Experiment gives PbF2 (CaF2 type, Fm-3m) a band gap of 5.0 eV (approximate). HSE06 predicts that hexagonal PbF₂ [P6₃/mmc, No. 194] has a theoretical smallest valence-to-conduction band separation at the same k-point of 5.61 eV.
r²SCAN+rVV10 gives In(OH)2F·H2O [Pc] a magnetic moment of 0.0 μ_B/atom.
r²SCAN gives monoclinic Sr₂ScNbO₆ [P2₁/c, No. 14] a mass per unit volume of 5.19 g/cm³, a signed distance to the hull of all other phases (positive above) of -64 meV atom⁻¹ and a cohesive energy of 6.53 eV/atom.
HSE06 predicts that Rb2PbMgCl6 [Fm-3m] has a theoretical band-gap energy of 4.8 eV.
r²SCAN gives tetragonal Zr₄Tc₄Si₇ [I4/mmm, No. 139] a mass per unit volume of 6.67 g/cm³, a signed distance to the hull of all other phases (positive above) of 88 meV atom⁻¹, a cohesive energy of 6.11 eV/atom and a DOS at the Fermi level of 0.48 per eV per atom.
r²SCAN+U predicts that monoclinic MnVF₇ [C2/m, No. 12] has a heat of formation of -2.9 eV/atom.
PBE predicts that hexagonal Li₂MgSn [P6₃/mmc, No. 194] has an average volume per atom of 22 Å3/atom.
r²SCAN+U gives orthorhombic SrFe₂O₄ [Cmmm, No. 65] a mass per unit volume of 4.90 g/cm³ and a signed distance to the hull of all other phases (positive above) of 116 meV atom⁻¹.
r²SCAN gives orthorhombic Rb₂AuSn [Cmcm, No. 63] a max. atomic moment of 0.04 Bohr magnetons, a magnetic polarization J of 0.01 T and a spin polarization ratio at the Fermi energy (absolute value) of 11 %.
PBE predicts that TbPt2Ge [Pnma] has an average volume per atom of 19 Å3/atom.
r²SCAN gives orthorhombic MoSi [Pnma, No. 62] (spin polarization neglected) a heat of formation of -0.3 eV/atom.
r²SCAN predicts that CaI2O8 [P2] has a magnetic moment of 0.0 μ_B/atom.
a learned potential predicts that Lu2Fe3Al [P63/mmc] (pair: Al Fe) has a minimum MLIP antisite pair formation energy (cells relaxed with the MLIP, not with DFT) of 0.18 eV and a MLIP energy of the most stable alternative ordering relative to the crystal (smallest cells, or any cell if clearly below the crystal, relaxed with the MLIP but not DFT) of 16 meV atom⁻¹.
r²SCAN predicts that tetragonal Na₅TlIn₂Ga₂ [I4̄, No. 82] has a heat of formation of -0.1 eV/atom.
HSE06 predicts that tetragonal CsSrBi [P4/nmm, No. 129] has a theoretical smallest valence-to-conduction band separation at the same k-point of 1.40 eV.
Experiment gives NiO(OH) (phase not stated) a formation enthalpy of -1.014 eV/atom (298 K). r²SCAN+rVV10 predicts that orthorhombic NiO(OH) [Pmn2₁, No. 31] has a heat of formation of -1.1 eV/atom.